Simulation summary

Formula & Symmetry & System & Functional & DOS within ~0.4 eV of E$_F$ [states/eV per atom] \\
\hline
Zr$_8$C$_3$N$_4$O & R-3m & substitutional Ge on the C site, 1 in 6 & HSE06 & 0.235 \\
RuPt$_6$Pd & P4/mmm & neutral Pt vacancy (next to 8 Pt and 4 Ru), 32-atom cell & r²SCAN+SOC & 1.194 \\
ZrPtSe2Te2 & P3m1 & neutral Zr-on-Pt antisite (next to 3 Se and 3 Te), 36-atom cell & rev-vdW-DF2 & 0.364 \\
Zn$_3$In$_2$Ge$_3$N$_8$ & Cmm2 & neutral In vacancy (site 2 of 2), 32-atom cell & BEEF-vdW & 0.244 \\
MgPt$_5$P & P4/mmm & substitutional Sb on the P site, 1 in 4 & r2SCAN & 0.401 \\
BaRhPdBi$_2$ & P-1 & - & r2SCAN & 0.571 \\
hexagonal W$_2$N$_3$ & - & - & r²SCAN+D3(BJ) & 0.351 \\
YNiGa & Pnma & neutral Ni on the Y site, 24-atom cell & r2SCAN & 0.636 \\